LDA run on Ca3Al2S6 [R3] finished: average electron effective mass = 0.38 m_0
r²SCAN run on ScPtSn [P6_3mc] finished: E_f = -1.04 eV/atom
PBEsol run on MgZn4Se4Te [Imm2] finished: V/N = 24.2 Å3/atom
LDA run on Cd4HgZnS6 [P3m1] finished: calculated band gap = 0.48 eV
r²SCAN run on AuPd [P3m1] finished: ρ_calc = 15.49 g cm⁻³, average nearest-neighbor distance = 2.803 Å, lattice parameter a = 2.834 Å, length of lattice vector c = 9.354 Å, mean Au-site bond distance (CN = 12) = 2.868 Å
PBEsol run on CdScGaSe2Te2 [C2] finished: V/N = 30.6 Å3/atom
r²SCAN run on Co2HfSi2 [I4/mmm], shear strain of +3.6% between the [100] and [001] directions finished: average nearest-neighbor distance = 2.327 Å, shortest Hf nearest-neighbour distance = 2.827 Å, maximum first-shell Hf–neighbour separation r_max = 3.080 Å
optB88-vdW run on manganese disulfide [R-3m], biaxially strained by +1.2% in the (0001) plane finished: DOS near E_F (about ±0.2 eV) = 0.254 states/eV per atom, average v_F = 1.817 10⁵ m/s, DOS spin polarization near E_F = -21.89 %, maximum local spin moment = 2.893 μB; vs observed: unstrained MnS2 (pyrite, Pa-3): ordered moment 5 μB (for Mn)